compound & space group & system & theory & cell volume per atom [Å3/atom] \\
\hline
CaTiCd4Sb4 & P2/m & under uniaxial strain of +1.2% in the [010] direction & PET-OMat-S (machine-learned potential) & 27.6 \\